DFT results

crystal & symmetry & system & method & remark & result \\
\hline
tetragonal Sn$_{4}$Ga$_{3}$MgSr$_{2}$ & P-4m2 & - & DFT (r2SCAN) & - & DOS within ~0.4 eV of E$_{F}$ 0.324 states/eV per atom \\
FeSi-type AlPd & - & palladium-site zinc, 1/16 substitution & DFT (PBEsol) & - & DOS within ~0.4 eV of E$_{F}$ 0.167 states/eV per atom \\
orthorhombic VBr$_{2}$I & Cmcm & bromine-site chlorine, 1/16 substitution & rVV10 & - & DOS within ~0.4 eV of E$_{F}$ 0.613 states/eV per atom; spin polarization near the Fermi level 92.68 %; total magnetization of the cell 16 Bohr magnetons; maximum spin magnetic moment on a single atom 1.898 Bohr magnetons \\
Zr5Ni2Pt & P-4m2 & - & DFT (PBEsol) & - & DOS within ~0.4 eV of E$_{F}$ 0.923 states/eV per atom \\
orthorhombic In$_{5}$TaTi$_{6}$ & Cmmm & indium-site tin (site 1 of 3), 6.67% Sn substitution & DFT (PBEsol) & - & DOS within ~0.4 eV of E$_{F}$ 0.925 states/eV per atom \\
ScAuGa & P-6m2 & - & DFT (PBEsol) & - & DOS within ~0.4 eV of E$_{F}$ 0.524 states/eV per atom \\
Heusler-type Mn$_{3}$Si & - & silicon-site bismuth, 12.5% Bi substitution & DFT (r2SCAN) & doubtful: the cells may be in different spin or electronic states, so their differences needn't come from the stated change & DOS within ~0.4 eV of E$_{F}$ 0.578 states/eV per atom; spin polarization near the Fermi level 96.89 %; total magnetization of the cell 9 Bohr magnetons; maximum spin magnetic moment on a single atom 3.299 Bohr magnetons \\
Sc2Nb3Ge3 & Amm2 & - & DFT (PBEsol) & - & DOS within ~0.4 eV of E$_{F}$ 0.535 states/eV per atom \\
Ir6Zn5Ge & Cmmm & - & rev-vdW-DF2 & - & DOS within ~0.4 eV of E$_{F}$ 0.498 states/eV per atom \\
trigonal Ga$_{2}$CuZr$_{6}$ & P31m & gallium-site germanium, 1/12 substitution & HSEsol & doubtful: the cells may differ in a second way, such as a distortion that only some of them made, so their differences needn't come from the stated change & DOS within ~0.4 eV of E$_{F}$ 0.756 states/eV per atom \\
hexagonal Sc$_{4}$SbS$_{3}$ & P6$_{3}$/mmc & neutral scandium-on-antimony antisite defect, 48-atom simulation cell & r2SCAN+D3(BJ)-ATM & - & DOS within ~0.4 eV of E$_{F}$ 0.504 states/eV per atom \\
trigonal Al$_{5}$Cu & P-3m1 & copper-site manganese, 1/4 substitution & DFT (r2SCAN) & - & DOS within ~0.4 eV of E$_{F}$ 0.384 states/eV per atom; spin polarization near the Fermi level -1.64 %; total magnetization of the cell 2.971 Bohr magnetons; maximum spin magnetic moment on a single atom 3.279 Bohr magnetons \\
tetragonal Ti$_{3}$Se$_{2}$ & I4/mmm & selenium-site phosphorus, 1/10 substitution & GFN1-xTB (tight binding) & - & DOS within ~0.4 eV of E$_{F}$ 2.790 states/eV per atom \\
trigonal TaHfTiSe$_{6}$ & P3m1 & neutral native tantalum interstitial, 36-atom simulation cell & DFT (r2SCAN) & - & DOS within ~0.4 eV of E$_{F}$ 0.409 states/eV per atom \\
monoclinic Cr$_{3}$Hf & C2/m & hafnium-site titanium (16-fold site), 1/9 substitution & DFT (PBEsol) & - & DOS within ~0.4 eV of E$_{F}$ 0.806 states/eV per atom \\
cubic Ni$_{3}$Si & Pm-3m & silicon-site rhenium, 25% Re substitution & DFT (r2SCAN) & - & DOS within ~0.4 eV of E$_{F}$ 0.767 states/eV per atom \\